Simulation summary

clean 2×1-reconstructed Si(001) with two top layers of Ge, neutral In atom on Si's site, cell cross-section 2.36 nm² parallel to the surface / HSE06-D3(BJ)//r²SCAN+rVV10 (remark: r2SCAN+rVV10 missed its lab check; its electronic state is in doubt) / segregation energy from layer 9 to layer 3 (between dimer rows), negative if favorable -0.65 eV / energy change on moving the atom from the ninth to the fourth layer, between dimer rows -0.42 eV / segregation energy from layer 9 to layer 6, negative if favorable -0.09 eV
clean 2×1-reconstructed Si(001) with two top layers of Ge, neutral As atom on Si's site, cell cross-section 2.36 nm² parallel to the surface / r²SCAN+rVV10 (remark: this method missed its lab check; the reference has a trapped carrier, so it depends on that one's depth) / segregation energy from layer 9 to layer 3 (between dimer rows), negative if favorable -0.20 eV / layer-9-to-layer-3 segregation energy, beneath-dimer-row position, negative values favour segregation -0.49 eV / energy change on moving the atom from the ninth to the fourth layer, between dimer rows -0.19 eV / layer-9-to-layer-4 segregation energy, beneath-dimer-row position, negative values favour segregation -0.32 eV / segregation energy from layer 9 to layer 6, negative if favorable -0.15 eV